{"compound": "copper selenate", "space_group": "Pnma", "system": "T = 300 K", "method": "r2SCAN meta-GGA", "upper cut-off frequency enclosing 50% of the integrated spectral thermal conductivity κ(ω) [1/cm]": 60, "upper cut-off frequency enclosing 90% of the integrated spectral thermal conductivity κ(ω) [1/cm]": 203}
{"compound": "AlPSe", "space_group": "C2/m", "method": "r2SCAN+rVV10", "remark": "without LO-TO splitting", "ω_max(Γ) [1/cm]": 505}
{"compound": "copper germanium sulfide", "space_group": "Cmc21", "method": "HSE06 hybrid DFT", "high-frequency dielectric constant": 7.75, "index of refraction": 2.78, "birefringence Δn": 0.119, "reflectivity below the band gap": 0.222, "electronic polarizability αe [Å³ per formula unit]": 18.1}
{"compound": "Cd4Se3S", "space_group": "Pmn21", "method": "r2SCAN+rVV10 and r2SCAN", "square of the largest thickness-shear coupling factor k [%]": 3.8, "maximum e31,f [C/m²]": 0.38, "energy-harvesting figure of merit FOM_max [GPa]": 1.7}
{"compound": "NbO(AsO4)", "space_group": "P4/n", "method": "r2SCAN meta-GGA", "average self-force constant of Nb [N/m]": 557, "average self-force constant of As [N/m]": 776, "average self-force constant of O [N/m]": 283}
{"compound": "BaCaBi4O8", "space_group": "R3m", "method": "r2SCAN meta-GGA", "remark": "has imaginary modes; without LO-TO splitting", "ω_max(Γ) [1/cm]": 524}
{"compound": "Li2PdP2O7", "space_group": "Imma", "system": "T = 300 K", "method": "r2SCAN meta-GGA", "a-axis lattice thermal conductivity of a single 100 nm grain [W/(m K)]": 3.2, "grain-interior phonon thermal conductivity parallel to b at 100 nm grain size [W/(m K)]": 5.0, "lattice contribution to the thermal conductivity along c within one grain of size 100 nm [W/(m K)]": 2.2}
{"compound": "LaPdScSe3", "space_group": "P21/m", "method": "HSE06+SOC", "intrinsic electrical conductivity in the most conductive direction divided by the relaxation time at room temperature [×10¹⁸ per Ω m s]": 0.040, "intrinsic electrical conductivity in the most conductive direction divided by the relaxation time at 600 K [×10¹⁸ per Ω m s]": 0.80, "intrinsic electrical conductivity in the most conductive direction divided by the relaxation time at 900 K [×10¹⁸ per Ω m s]": 2.7, "second-largest principal value of intrinsic σ/τ at room temperature [×10¹⁸ per Ω m s]": 0.030, "second-largest principal value of intrinsic σ/τ at 600 K [×10¹⁸ per Ω m s]": 0.62, "second-largest principal value of intrinsic σ/τ at 900 K [×10¹⁸ per Ω m s]": 2.2}
{"compound": "MgNi2F6", "space_group": "P-31m", "method": "r2SCAN+U and HSE06", "static dielectric constant ε0": 5.2}
{"compound": "MgCdZn2O4", "space_group": "I-42m", "method": "r2SCAN meta-GGA", "average self-force constant of Mg [N/m]": 218, "average self-force constant of Cd [N/m]": 164, "average self-force constant of Zn [N/m]": 162, "average self-force constant of O [N/m]": 193}
{"compound": "Hf2TiPd4As4", "space_group": "Pm", "system": "holes", "method": "r2SCAN+SOC", "remark": "The undoped crystal's own electrons and holes change the coefficient by 10 μV/K or more up to 10²⁰ per cm³ at 300 K, up to 10²¹ at 600 K and up to 10²¹ at 900 K, and the second set's often at heavier doping and lower temperature too. Those values hang on the overlap, and on giving electrons and holes the same relaxation time. r2SCAN can close a real gap. HSE06 gives these bands no gap", "S (900 K, doping 1e+18 cm⁻³) [uV/K]": 29, "S (900 K, doping 1e+19 cm⁻³) [uV/K]": 30, "S (900 K, doping 1e+20 cm⁻³) [uV/K]": 37, "S (900 K, doping 1e+21 cm⁻³) [uV/K]": 66}
{"compound": "Pb3Mg3(TeO6)(PO4)2", "space_group": "P321", "method": "r2SCAN meta-GGA", "remark": "signs depend on the cell's orientation", "e11 [C/m²]": 0.61, "e14 [C/m²]": -0.72}